First-principles data

Compound	Symmetry	Method	Remark	Energy of mixing from InP and InSb in the F-43m structure [meV/atom]
In₂SbP	P4̄m2	GGA-PBE	doubtful: it includes the strain energy of another functional's geometry	50.57